Compound	Symmetry	System	Theory	Remark	Result	experiment
GaAl3P3As	P3m1	(11-20) surface, 3.9 Å film	TM	-	electron affinity (EA) 3.74 eV	-
(10-10) hexagonal Y-Pd-Sn compound YPd2Sn surface	No. 194	7.8-Å-thick slab	HISS	-	calculated Eg 0.00 eV	bulk YPd2Sn (D0_3 (BiF3 type), Fm-3m): band gap 0 eV (a metal, no gap)
rhombohedral lithium chromium selenide (LiCrSe2)	No. 166	-	PBEsol+U	-	total magnetic moment per atom 0.75 μB/atom	-
(100) tetragonal Fe-Pd-Ni compound Fe4Pd4Ni5 surface	No. 87	4.7-Å-thick slab	AM05	doubtful	spin polarisation of the electronic states near the Fermi level -48.68 %	-
β-nickel monoaluminide	-	Hf on the Ni site (Hf_Ni), 1-in-16 replacement	optB86b-vdW	-	electronic DOS in a window of about ±0.4 eV centered on the Fermi energy 0.534 states/eV per atom	-
cubic Co-Al compound Co7Al	No. 225	neutral Al-on-Co antisite (Al_Co) (next to 12 Co), 32-site supercell, μ_Al at the Al-rich limit	r2SCAN meta-GGA	-	formation energy E_f -0.96 eV	-
hexagonal chromium disilicide	-	Te on the Cr site (Te_Cr), Te doping level: 16.7%	PBEsol+DMFT	-	maximum dynamically screened moment of a d shell in the paramagnetic state 0.230 μB; maximum short-time (τ = 0) d-shell moment 1.891 μB	-
orthorhombic Pd-Al compound Pd2Al	No. 62	-	r²SCAN+rVV10	-	E_form -0.83 eV atom⁻¹	-
(101) tetragonal Y-Cu-Ga compound Y5CuGa4 surface	No. 123	3.4-Å-thick slab	r²SCAN+SOC	-	electronic DOS in a window of about ±0.2 eV centered on the Fermi energy 0.999 states/eV per atom	-
orthorhombic Hf-Re-Pt compound Hf2RePt	No. 65	-	DFT-LDA	-	electronic DOS in a window of about ±0.4 eV centered on the Fermi energy 0.520 states/eV per atom	-
KLiPdCl6	P312	-	DFT-LDA	-	hole effective mass (harmonic mean over directions) 3.490 m_e; modulus of rigidity (Hill average) 7.75 GPa; E_VRH 20.90 GPa; C11 37.72 GPa; C12 19.39 GPa	-
monoclinic Ni-Ag-Cu-Al compound NiAgCu2Al6	No. 8	-	r2SCAN meta-GGA	-	electronic DOS in a window of about ±0.4 eV centered on the Fermi energy 0.231 states/eV per atom	-
tetragonal rubidium palladium hydride (Rb2PdH4)	No. 139	(100)-oriented surface, 15.0-Å-thick slab	HSE06 hybrid DFT	-	extent of the slab's atomic coordinates along the surface normal 14.25 Å; closest atom–atom distance 1.627 Å	-
VMo4Si10	I4/mmm	-	TM	doubtful: it includes the strain energy of another functional's geometry	E_form -0.68 eV atom⁻¹	-
monoclinic Y6Zn3Si2Ge	No. 12	-	vdW-DF3-opt1	-	average volume per atom 21.3 Å3/atom	-
orthorhombic lanthanum nickel antimonide (La2NiSb)	No. 62	-	SevenNet-0 (machine-learned potential)	without LO-TO splitting	highest Γ-point phonon frequency 162 cm^-1	-
(001) tetragonal Sr-Ag-Bi compound SrAgBi surface	No. 129	7.5-Å-thick slab	TASK	-	ionization potential 1.90 eV	-
C54 titanium disilicide	-	Ir on the Si site (Ir_Si), 1-in-24 replacement	rev-vdW-DF2	-	electronic DOS in a window of about ±0.4 eV centered on the Fermi energy 0.438 states/eV per atom	-
orthorhombic lanthanum platinum germanide (LaPt2Ge)	No. 62	-	vdW-DF3-opt2	doubtful: it includes the strain energy of another functional's geometry	E_form -0.98 eV atom⁻¹	-
orthorhombic palladium nickel boride (PdNi2B)	No. 63	(001)-oriented surface, 10.0-Å-thick slab	r2SCAN meta-GGA	-	electronic DOS in a window of about ±0.2 eV centered on the Fermi energy 0.607 states/eV per atom	-
Ba2SO5	C2	-	MN15-L	-	hole effective mass (harmonic mean over directions) 2.048 m_e	-
MgHfZrZn	P4mm	W substituting for Hf, 1 in 8	HSE06 hybrid DFT	doubtful: the cell isn't fully relaxed	substitution energy 1.61 eV	-
tetragonal calcium nickel nitride (CaNiN)	No. 131	Mg on the Ni site (Mg_Ni), 1-in-8 replacement	r2SCAN meta-GGA	-	unit-cell edge length c 6.900 Å; average of the 2 shortest interatomic distances from the doping site 1.914 Å; change in average atomic volume 2.378 %	-
(100) orthorhombic Ba5SSe4 surface	No. 71	9.2-Å-thick slab	GAM	-	calculated Eg 1.92 eV	-